At the MS0 level, CoIrMo2 (space group P4/mmm, #123) (remark: doubtful: it includes the strain energy of another functional's geometry) shows an enthalpy of formation of -0.10 eV atom⁻¹.

According to LDA, TiRuSi (space group P-62m) (remark: doubtful: it includes the strain energy of another functional's geometry) has an enthalpy of formation of -0.85 eV atom⁻¹.

According to HSE06, AgLiTl2I2Cl2 (space group Pmm2, #25) has an enthalpy of formation of -0.97 eV atom⁻¹.

According to HSE06, Bi2In3ScO4 (space group Amm2, #38) has an enthalpy of formation of -1.27 eV atom⁻¹.

At the MACE-MPA-0 (machine-learned potential) level, ordered CaIrGa0.5Al0.5 (space group C2/c, #15) shows an enthalpy of formation of -0.61 eV atom⁻¹.

At the PBEsol level, SrCaCo4Ga3B (space group C2) shows an enthalpy of formation of -0.24 eV atom⁻¹.

At the PET-OMAD-S (machine-learned potential) level, ZnBeS2 (space group Pna21, #33) shows an enthalpy of formation of -0.96 eV atom⁻¹.

At the LDA level, Ba2TiSnO6 (space group Fm-3m) (remark: doubtful: it includes the strain energy of another functional's geometry) shows an enthalpy of formation of -3.03 eV atom⁻¹.